Co3GaGe2 [P6/mmm], neutral Ge vacancy, 36-atom cell, from the pure elements / GGA-PBEsol / formation energy E_f: 3.22 eV
MoSi7C8 [I-4m2], neutral C-on-Si antisite (site 2 of 2), 32-atom cell, from the pure elements / HSE06 (remark: doubtful: it includes the strain energy of another functional's geometry) / formation energy E_f: 4.72 eV
CaRh2GaGe [I4mm], neutral Rh vacancy, 25-atom cell, from the pure elements / AM05 (remark: doubtful: it includes the strain energy of another functional's geometry) / formation energy E_f: 2.01 eV
monoclinic AsNbO4 [Pc], neutral As-on-Nb antisite defect, 24 atoms per supercell, pure elements as reference / rSCAN (remark: doubtful: it includes the strain energy of another functional's geometry) / formation energy E_f: 6.03 eV